Simulation summary

Compound  Symmetry  Case  Method  Remark  Result
Ni(iPr-AMD)2/Al(CH3)3 thermal ALD of Ni2Al3 on Al-terminated Ni2Al3(10-11)  -  doses: 10 Pa for 2 s then 100 Pa for 10 s, with 5 s purges, iPr-amd: N,N'-diisopropylacetamidinate  a mean-field microkinetic model on r2SCAN+rVV10//rev-vdW-DF2 (worse than guessing on published processes)  this model missed its lab check; the precursor already loosens a ligand as it lands; the model has no sink for the precursor's carbon, so any that stays limits growth; saturation is unsure, as dense layers rebuild the surface; the cycles deposit an excess of the co-reactant's metal, with solid C favoured; the co-reactant alone keeps depositing its own metal  net growth per cycle (GPC) of Al at 400 °C 69 atoms/nm²; net growth per cycle (GPC) of Ni at 400 °C 0.00 atoms/nm²
alpha-quartz SiO2  P3221  C on O's site next to Zr on Si's site, charge +1, spin 1/2, about C1 symmetry, nucleus: Si with 3 O at 1.60 to 1.72 Å and 1 C at 1.82 Å, 1.82 Å from the atom with the most spin  HSE06  a lower, rearranged state exists  net spin within the atom's Voronoi cell 0.039 electrons; s-projected spin magnetization within the atom's PAW sphere -0.003 electrons; site-projected net spin of p character (PAW sphere) 0.002 electrons; d contribution to the site's PAW-sphere spin magnetisation 0.013 electrons